Calculated properties

At the r²SCAN level, LaP5 in P21/m shows a one-dimensional r.m.s. amplitude of vibration of lanthanum atoms at 298 K of 0.102 Å and a one-dimensional r.m.s. amplitude of vibration of phosphorus atoms at 298 K of 0.103 Å.
According to r²SCAN, Mg3MoO6 in R3 has a d_NN(Mo–O) of 1.86 Å and a d_NN(Mg–O) of 1.99 Å.
According to r²SCAN+U, CoAl3O6 in R3 has an average frequency weighted by the Co partial VDOS of 358 1/cm, an average frequency weighted by the Al partial VDOS of 432 1/cm and an average frequency weighted by the O partial VDOS of 548 1/cm.
According to r²SCAN+rVV10, BiZnBaF in P4/nmm, no. 129 (remark: has imaginary modes; may be too low, without LO-TO splitting) has a highest phonon frequency ω_max of 264 1/cm.
According to r²SCAN, SrB2S4 in R-3, no. 148 has an average frequency weighted by the Sr partial VDOS of 87 1/cm, an average frequency weighted by the B partial VDOS of 653 1/cm and an average frequency weighted by the S partial VDOS of 257 1/cm.
According to r²SCAN+rVV10, Mg3SnTe4 in P2/c has an rms displacement of Te along the a axis at 298 K of 0.110 Å, a b-axis RMS displacement of Te at 298 K of 0.106 Å and a Te c-axis RMS displacement at 298 K of 0.111 Å.
According to r²SCAN+rVV10, RhTeCl in C2/m, no. 12 (at 600 K) has a cubic-to-harmonic force ratio in percent at classical thermal displacements of 23, a four-phonon scattering as a percentage of all scattering of heat-carrying phonons of 8 and a percentage of lattice thermal conductivity from wave-like tunnelling of 2.
According to r²SCAN, BaSiO3 in C2/c (at 600 K) has a κ_lat of 1.5 W m-1 K-1, a lattice contribution to thermal conductivity in the isotopically pure limit of 1.5 W m-1 K-1, a phonon thermal conductivity for a grain size of 100 nm of 1.2 W m-1 K-1, a lattice thermal diffusivity α_L of 0.70 mm²/s, an isochoric heat capacity per unit volume of 2.16 MJ/(m³ K) and an anharmonic phonon linewidth as a percentage of phonon frequency (weighted by heat capacity) of 4.6.
According to r²SCAN, Bi2SmO4I in P4/mmm, no. 123 (at 300 K) has a median speed of the phonons responsible for heat conduction along the easiest heat-flow direction of 1.6 km/s and a median relaxation time of heat-carrying phonons along the highest-κ direction of 11 ps.
According to r²SCAN, ScAl(BO3)2 in R-3 has a cell volume per atom of 9 Å³ per atom.
According to r²SCAN+rVV10, CdBiSe2Br in Pnma, no. 62 (at 300 K) has a lattice thermal conductivity κ_L of an individual 100 nm crystallite along the a axis of 0.54 W m-1 K-1, a single-grain lattice thermal conductivity κ_l (b axis, 100 nm grain) of 0.95 W m-1 K-1 and a κ_L along c in a single 100 nm grain of 0.52 W m-1 K-1.
According to r²SCAN+U, nickel orthotitanate in Fd-3m, no. 227 has a calculated E_g of 2.9 eV.
At the r²SCAN level, Au2CuPS4 in P1, no. 1 shows a highest LO frequency of the IR-active modes of 523 1/cm.
According to r²SCAN+U, GaCrWO6 in P42nm (at 300 K) has an ω at 50% κ_ph accumulation of 65 1/cm and an ω at 90% κ_ph accumulation of 190 1/cm.
At the r²SCAN level, Zn3Sn2O7 in Cmc21 (remark: without LO-TO splitting) shows a highest-frequency Γ mode without LO–TO splitting of 691 1/cm.
At the HSE06+SOC level, valence-band holes in Al3YO6 in C2/c, no. 15 shows a Seebeck coefficient (1e+18 cm⁻³ doping, 900 K) of 775 μV K⁻¹, a Seebeck coefficient (1e+19 cm⁻³ doping, 900 K) of 577 μV K⁻¹, a Seebeck coefficient (1e+20 cm⁻³ doping, 900 K) of 379 μV K⁻¹ and a Seebeck coefficient (1e+21 cm⁻³ doping, 900 K) of 184 μV K⁻¹.
At the r²SCAN level, VTiNaS4 in Cm, no. 8 shows an average frequency weighted by the Na partial VDOS of 142 1/cm, an average frequency weighted by the Ti partial VDOS of 180 1/cm, an average frequency weighted by the V partial VDOS of 189 1/cm and an average frequency weighted by the S partial VDOS of 250 1/cm.
According to r²SCAN+SOC, valence-band holes in orthorhombic calcium zirconium trioxide has a Seebeck coefficient (1e+18 cm⁻³ doping, 600 K) of 852 μV K⁻¹, a Seebeck coefficient (1e+19 cm⁻³ doping, 600 K) of 654 μV K⁻¹, a Seebeck coefficient (1e+20 cm⁻³ doping, 600 K) of 457 μV K⁻¹ and a Seebeck coefficient (1e+21 cm⁻³ doping, 600 K) of 270 μV K⁻¹.
At the r²SCAN and HSE06 level, Mn2Sr2OSe2F2 in I4/mmm, no. 139 shows an ε_s of 19.
At the HSE06+SOC level, negative charge carriers (e⁻) in CuS2F in C222_1, no. 20 shows a Seebeck coefficient (1e+18 cm⁻³ doping, 900 K) of -6 μV K⁻¹, a Seebeck coefficient (1e+19 cm⁻³ doping, 900 K) of -7 μV K⁻¹, a Seebeck coefficient (1e+20 cm⁻³ doping, 900 K) of -9 μV K⁻¹ and a Seebeck coefficient (1e+21 cm⁻³ doping, 900 K) of -28 μV K⁻¹.
At the r²SCAN+SOC level, Ag4K2S3 in C2/m, no. 12 (remark: The undoped crystal's own electrons and holes change the coefficient by 10 μV/K or more up to 10¹⁹ per cm³ at 600 K and up to 10¹⁹ at 900 K, and the second set's often at heavier doping and lower temperature too. Those values hang on the gap, and on giving electrons and holes the same relaxation time. r2SCAN usually makes a gap too narrow. HSE06 gives these bands a gap of 0.88 eV) shows an intrinsic thermopower at 300 K with a scattering rate proportional to the density of states of -491 μV K⁻¹, an intrinsic thermopower at 600 K with a scattering rate proportional to the density of states of -257 μV K⁻¹ and an intrinsic thermopower at 900 K with a scattering rate proportional to the density of states of -165 μV K⁻¹.
According to r²SCAN+rVV10, ordered CdGe0.5Si0.5As2 in I-4, no. 82 has a c_v at 298 K of 0.295 J/g·K.
At the r²SCAN level, Lu6WO12 in R-3 shows a convex hull distance ΔE_hull of 0.0 meV per atom, an E_coh per atom of 7.18 eV/atom, a density ρ of 9.76 g/cm³ and a formation energy per atom including spin-orbit coupling of -3.589 eV/atom.
At the r²SCAN+SOC level, valence-band holes in 1T-platinum(IV) selenide in P-3m1, no. 164 (remark: The undoped crystal's own electrons and holes change the coefficient by 10 μV/K or more up to 10²⁰ per cm³ at 300 K, up to 10²⁰ at 600 K and up to 10²¹ at 900 K, and the second set's often at heavier doping and lower temperature too. Those values, of which some even have their sign reversed, hang on the overlap, and on giving electrons and holes the same relaxation time. r2SCAN can close a real gap. HSE06 gives these bands no gap) shows a Seebeck coefficient (1e+18 cm⁻³ doping, 600 K) of -83 μV K⁻¹, a Seebeck coefficient (1e+19 cm⁻³ doping, 600 K) of -79 μV K⁻¹, a Seebeck coefficient (1e+20 cm⁻³ doping, 600 K) of -39 μV K⁻¹ and a Seebeck coefficient (1e+21 cm⁻³ doping, 600 K) of 59 μV K⁻¹.